{"compound": "Sn3Se2Te", "space_group": "P-3m1", "method": "rev-vdW-DF2", "formation energy per atom [eV atom⁻¹]": -0.41}
{"compound": "ReAg2F6", "space_group": "P-3m1", "method": "AM05", "remark": "doubtful: it includes the strain energy of another functional's geometry", "formation energy per atom [eV atom⁻¹]": -1.52}
{"compound": "Li7Pt2", "space_group": "P-31m", "method": "HSE06", "formation energy per atom [eV atom⁻¹]": -0.30}
{"compound": "LiIBr2", "space_group": "R-3m", "method": "r2SCAN", "formation energy per atom [eV atom⁻¹]": -1.01}